Simulation summary

Ag2PtF8 (space group C2/m, No. 12) | DFT-r2SCAN | bandgap pressure coefficient α_P: 26.5 meV/GPa | computed volume deformation potential of the band gap a_V: -1.04 eV | computed hydrostatic deformation potential of the lowest direct gap (dE/d ln V): -0.54 eV | logarithmic derivative of the magnetic moment with respect to volume: 0.01 | bulk modulus −V(∂P/∂V): 39.3 GPa
YFeSbO6 (space group P312) | r2SCAN+U | onset of opposite-spin states below the top of the valence band: 0.59 eV | fully spin-polarised energy range at the bottom of the conduction band: 1.30 eV